Calculated properties

Calculations on near-interface oxygen vacancy in a-HfO2/a-InGa3Zn2O8 (2.6 Å from interface 2 in a-InGa3Zn2O8, coordinated by 1 Ga, 1 In and 1 Zn) with HISS (remark: one site in one model; the glass itself may hold the carrier; not converged with the cell's size; a lower structure may be missing; the same calculation in HSE06 missed its lab check) yield an E(+2/0) − EV, with EV of amorphous InGa3Zn2O8 of 3.70 eV.

With BEEF-vdW on rescaled rev-vdW-DF2 geometries, we obtain for atomic H on the Ru/Si-terminated CsCl-type RuSi(110) surface (1.4 H atoms per nm², energetically preferred site) (remark: the same calculation in rev-vdW-DF2 missed its lab check on pure metals) an adsorption energy per H atom with respect to H2 gas (negative when exothermic) of -0.05 eV.

Calculations on the decomposition of surface-bound C2H4 to 2 surface-bound CH2 fragments on cobalt/silicon-terminated CoSi(100) with rev-vdW-DF2 yield a d(C–C) at the saddle point for the bond being cleaved of 2.05 angstrom, a ν‡ (magnitude of the imaginary frequency, fixed slab) of 463 cm^-1, a net Bader charge on the adsorbate in the activated complex of -1.18 e and a ZPE(TS) − ZPE(reactant state) of -0.08 eV.

With HSE06 on r²SCAN geometries, we obtain for an O atom (neighbours Zn at 1.99 Å (which has 4 O), Zn at 2.03 Å (4 O), Zn at 2.06 Å (3 O), Zn at 2.15 Å (4 O), Zn at 2.41 Å (4 O); 3.36 Å from the defect) at an O vacancy holding one H (charge +1; as H on metal; the missing O was bonded to 4 Zn; nearest metals Zn at 2.0 Å, Zn at 2.1 Å, Zn at 2.2 Å, Zn at 2.6 Å and Zn at 3.6 Å) in amorphous InZnO_x (In/Zn = 1/5) (remark: such values missed their lab check; a learned potential made the glass; includes a lasting rearrangement of the glass) a nuclear quadrupole coupling constant C_Q of ¹⁷O of 2.37 MHz and an electric-field-gradient (EFG) asymmetry η of 0.67.